crystal; space group; theory; result
TaNb3Ni8Cu4; Fmm2; PET-OMat-S (machine-learned potential); "G_VRH 68.64 GPa; Young's modulus (Voigt–Reuss–Hill average) 184.3 GPa; highest Gamma-point phonon wavenumber of the calculated cell 259.4 cm-1; mixing energy relative to NbNi2Cu and TaNi2Cu in the Pmmn structure 0.057 meV/atom; VRH Poisson's ratio 0.343; polycrystalline P-wave velocity 5.444 km/s"
Ru3RhPt2; P3m1; PET-MAD-S 1.6 (machine-learned potential); "G_VRH 102.3 GPa; Young's modulus (Voigt–Reuss–Hill average) 270.5 GPa; C11 448.9 GPa; C12 178.9 GPa; C13 151.2 GPa; C33 417.5 GPa"